First-principles data

ZnGaAsS (R3m, rhombohedral) (lattice fixed to that of CdGaAsS) was studied in HSE06, where its theoretical VBM–CBM gap equals 1.19 eV.
SrO4Br2 (Ccce, orthorhombic) was studied in DD-RSH-CAM, where its theoretical VBM–CBM gap equals 5.52 eV.